Calculated properties

| Compound | Space group | Functional | Remark | Formation enthalpy [eV atom⁻¹] | experiment |
|---|---|---|---|---|---|
| F6 Fr2 Ni1 | Fm-3m | HSE06 | - | -2.3 | - |
| Au2 In4 Pd1 | R-3m | PBEsol | - | -0.3 | - |
| ordered Sn<sub>0.5</sub>Ge<sub>0.5</sub>S | P4/mmm | LDA | - | -0.4 | - |
| C<sub>20</sub>H<sub>10</sub>Cl<sub>8</sub>O<sub>4</sub> | P-1 | SevenNet-l3i5+D3(BJ) (machine-learned potential) | - | -0.3 | - |
| Co5 Ir2 Ru3 | P3m1 | vdW-DF-cx | doubtful: it includes the strain energy of another functional's geometry | 0.1 | - |
| C2 Fe1 Zr1 | P4/nmm | PBEsol | - | -0.4 | - |
| MnPtO4 | C2/m | HSE06+D3(BJ) | doubtful: it includes the strain energy of another functional's geometry | -1.0 | - |
| Cr1 Rh1 | Pm-3m | SCAN | doubtful: it includes the strain energy of another functional's geometry | 0.0 | - |
| Cu1 Mg2 O4 Pb1 | Pmm2 | LDA | doubtful: it includes the strain energy of another functional's geometry | -1.8 | - |
| Ni2Ru3 | Immm | r²SCAN | - | 0.2 | - |
| S1 Se9 Ta4 Ti1 | R3m | r²SCAN+rVV10 | - | -1.0 | - |
| Au1 In1 | P2<sub>1</sub>/m | PET-MAD-S 1.6 (machine-learned potential) | - | -0.3 | Au1 In1 (phase not stated): formation enthalpy -10.8 kcal/mol (298.15 K) |
| In3AlP3As | P3m1 | HSE06 | doubtful: it includes the strain energy of another functional's geometry | -0.4 | - |
| Al2 C1 S1 | I-42d | MS2 | - | -0.7 | - |
| Co3 Si1 | P6<sub>3</sub>/mmc | r²SCAN | - | -0.2 | - |
| Sn1 Y2 | P4/nmm | PBEsol | - | -0.7 | - |